Task: estimate the r²SCAN+U result for NaCr3O8 (C2/m).
Answer: mean atomic volume 13 Å^3/atom

Q: What does r²SCAN+U+rVV10 give for monoclinic CrMn$_{2}$K$_{3}$O$_{6}$ (C2/m, monoclinic)?
A: The ΔE$_{f}$ is -2.0 eV per atom.

Q: What does PBE give for rhombohedral Ba$_{2}$Li$_{2}$Te$_{3}$ (R$\bar{3}$m, rhombohedral)?
A: The density ρ is 4.52 g/cm3, the decomposition energy ΔE$_{d}$ (compound minus competing phases) is 15 meV/atom and the cohesive energy is 3.51 eV per atom.

Task: estimate the r²SCAN result for trigonal Mo$_{2}$C (P$\bar{3}$m1, trigonal).
Answer: ΔE$_{f}$ -0.1 eV per atom
When Mo2C (phase not stated) is measured, the formation enthalpy is -10.9 kcal/mol (298 K).

Q: What does r²SCAN give for orthorhombic NiNbP (Pnma, orthorhombic)?
A: The mean atomic volume is 13 Å^3/atom.

Task: estimate the r²SCAN+rVV10 result for monoclinic Pb$_{3}$Tl$_{2}$Se$_{4}$ (C2/m, monoclinic).
Answer: density ρ 8.04 g/cm3 and cohesive energy 3.31 eV per atom

Task: estimate the PBEsol result for KIr2Ge2 (I4/mmm).
Answer: mean atomic volume 19 Å^3/atom

Q: What does PBEsol give for tetragonal NpSi$_{2}$ (I4$_{1}$/amd, tetragonal)?
A: The highest magnetic moment on any atom is 3.31 μB, the saturation magnetic polarisation J$_{s}$ is 0.00 T, the abs((N_↑ − N_↓)/(N_↑ + N_↓)) at E$_{F}$ is 0.0 % and the energy gain of the FM state over the most stable alternative spin configuration is -109 meV per magnetic atom.

Q: What does r²SCAN+rVV10 give for Cu2InAlTe4 (I-4)?
A: The magnetic moment is 0.0 μ_B/atom.

Task: estimate the r²SCAN result for tetragonal Ga$_{3}$Sc$_{2}$ (P4/m, tetragonal).
Answer: bulk elastic modulus 77 GPa

Task: estimate the Slack's formula on r²SCAN+rVV10's elastic constants result for hexagonal VRbCl$_{3}$ (P6$_{3}$/mmc, hexagonal).
Answer: κ$_{L}$ (Slack, 300 K) 0.3 W/mK

Q: What does r²SCAN give for hexagonal PtZrP (P6$_{3}$/mmc, hexagonal)?
A: The density ρ is 10.25 g/cm3, the decomposition energy ΔE$_{d}$ (compound minus competing phases) is 99 meV/atom, the cohesive energy is 6.10 eV per atom and the total density of states (TDOS) at E$_{F}$ is 0.48 per eV per atom.

Task: estimate the r²SCAN+D4 result for ZrI3 (R32).
Answer: magnetic moment 0.0 μ_B/atom

Task: estimate the HSE06 result for trigonal HoNaF$_{4}$ (P3, trigonal).
Answer: mean atomic volume 12 Å^3/atom

Task: estimate the r²SCAN result for Li2CoO2 (Immm).
Answer: mean atomic volume 10 Å^3/atom

Q: What does DD-r²SCANH give for trigonal TiLi$_{2}$N$_{2}$ (P$\bar{3}$m1, trigonal)?
A: The excess of the smallest direct bandgap over the fundamental bandgap at the DD-r2SCANH level is 0.63 eV.